| formula | space group | system | theory | remark | result |
|---|---|---|---|---|---|
| Zr$_3$GeO$_8$ | No. 121 | F$_{\mathrm{O}}$, 8i site at (0.21, 0.21, 0.41) | HSE06 | further charges may be stable | (+/-) level relative to the valence band maximum 4.55 eV; (+/-) level's depth below the conduction band minimum 1.17 eV |
| Sr$_5$Sb$_3$F (101) | No. 140 | terminated by a half layer of Sr, with Sb beneath | r²SCAN+rVV10 | - | bulk CBM minus lowest unoccupied surface-state energy 0.31 eV; tensile surface stress τ averaged over in-plane directions 0.3 N/m |